one Zr atom on free-standing pristine monolayer 1H-MoTe2 by r2SCAN+rVV10 (remark: not checked against measurements; the top is a crossing of two electronic states; assumes that the spin changes freely) => barrier to pass through the sheet from its deepest site 3.66 eV
single Mo atom on freestanding monolayer 1H-MoS₂ with an O_S substitutional defect in the upper face by RPBE on r2SCAN+rVV10 geometries (remark: not checked against measurements; assumes that the spin changes freely) => barrier to pass through the sheet from its deepest site 3.60 eV
one Ru atom on free-standing pristine monolayer 1H-WSe2, at 4% biaxial tension by RPBE on r2SCAN+rVV10 geometries (remark: not checked against measurements) => barrier to pass through the sheet from its deepest site 0.98 eV
single W atom on suspended pristine single-layer 1H-WSe₂, 2% biaxial tension applied by HSE06+rVV10 on r2SCAN+rVV10 geometries (remark: not checked against measurements; the top is a crossing of two electronic states; assumes that the spin changes freely; a lower state that displaces an atom of the sheet isn't counted) => barrier to pass through the sheet from its deepest site 3.52 eV
one Au atom on free-standing monolayer 1H-WS2 with a vacancy of one W and three of its S neighbours (cut from the upper face) by r2SCAN+rVV10 (remark: not checked against measurements; leaving the opening costs more) => barrier to pass through the sheet from its deepest site 0.56 eV
one Ta atom on free-standing pristine monolayer 1H-WSe2 by rev-vdW-DF2 on r2SCAN+rVV10 geometries (remark: not checked against measurements; the highest hop lies on one face, not in the crossing; assumes that the spin changes freely; a lower state that displaces an atom of the sheet isn't counted) => barrier to pass through the sheet from its deepest site 1.25 eV
one nitrogen atom on defect-free free-standing hexagonal bilayer SiO₂ by rev-vdW-DF2 on r2SCAN+rVV10 geometries (remark: r2SCAN+rVV10 missed the one such barrier measured; the atom probably desorbs more easily than it passes; a lower state that displaces an atom of the sheet isn't counted; partly strain, at r2SCAN+rVV10's lattice constant) => barrier to pass through the sheet from its deepest site 0.42 eV
one tungsten atom on an unsupported InSe monolayer with one selenium vacancy on the upper side by RPBE on r2SCAN+rVV10 geometries (remark: not checked against measurements; may not be converged; the highest hop lies on one face, not in the crossing; assumes that the spin changes freely; leaving the opening costs more) => barrier to pass through the sheet from its deepest site 2.78 eV
single Y adatom on a free-standing pristine hexagonal SiO₂ bilayer by HSE06+rVV10 on r2SCAN+rVV10 geometries (remark: not checked against measurements; the path didn't fully converge) => barrier to pass through the sheet from its deepest site 2.27 eV
one Fe atom on free-standing pristine monolayer 1T-PtSe2 by r2SCAN+rVV10 (remark: not checked against measurements; may not be converged) => barrier to pass through the sheet from its deepest site 1.07 eV
one Nb atom on free-standing graphene with a four-atom hole (one C and its three neighbours) whose 6 rim atoms each carry one H by RPBE on r2SCAN+rVV10 geometries (remark: not checked against measurements; leaving the opening costs more; a lower state that displaces an atom of the sheet isn't counted) => barrier to pass through the sheet from its deepest site 0.31 eV
single Hf adatom on a free-standing pristine 1T-TiS₂ monolayer by HSE06+rVV10 on r2SCAN+rVV10 geometries (remark: not checked against measurements; a lower state that displaces an atom of the sheet isn't counted) => barrier to pass through the sheet from its deepest site 1.59 eV
one Hf atom on free-standing pristine monolayer 1H-MoTe2 by HSE06+rVV10 on r2SCAN+rVV10 geometries (remark: not checked against measurements; the top is a crossing of two electronic states; assumes that the spin changes freely) => barrier to pass through the sheet from its deepest site 4.68 eV
single Ti adatom on a free-standing pristine 1T-PtSe₂ monolayer by r2SCAN+rVV10 (remark: not checked against measurements; may not be converged) => barrier to pass through the sheet from its deepest site 1.66 eV
1T-PtSe₂ monolayer, free-standing, with one top-side Se point vacancy and one W atom by r2SCAN+rVV10 (remark: not checked against measurements; may not be converged; assumes that the spin changes freely; a lower state that displaces an atom of the sheet isn't counted) => barrier to pass through the sheet from its deepest site 3.31 eV
Mn adatom on free-standing 1L 1H-MoTe₂ with one V_Mo point defect by r2SCAN+rVV10 (remark: not checked against measurements; leaving the opening costs more) => barrier to pass through the sheet from its deepest site 4.76 eV
lone rhodium (Rh) atom on free-standing monolayer h-BN with a six-atom vacancy (one ring) singly H-terminated at each of 6 rim atoms by HSE06+rVV10 on r2SCAN+rVV10 geometries (remark: not checked against measurements; leaving the opening costs more) => barrier to pass through the sheet from its deepest site 0.69 eV
single Cu adatom on a free-standing pristine hexagonal SiO₂ bilayer by r2SCAN+rVV10 (remark: not checked against measurements) => barrier to pass through the sheet from its deepest site 0.41 eV
isolated Hf atom on substrate-free 1T-PtSe₂ single layer with a cross-layer Se vacancy pair on nearest-neighbour top and bottom sites by rev-vdW-DF2 on r2SCAN+rVV10 geometries (remark: not checked against measurements; a lower state that displaces an atom of the sheet isn't counted) => barrier to pass through the sheet from its deepest site 1.20 eV
single Mo atom on suspended pristine single-layer 1H-WSe₂, 2% biaxial tension applied by rev-vdW-DF2 on r2SCAN+rVV10 geometries (remark: not checked against measurements; the top is a crossing of two electronic states; assumes that the spin changes freely) => barrier to pass through the sheet from its deepest site 2.13 eV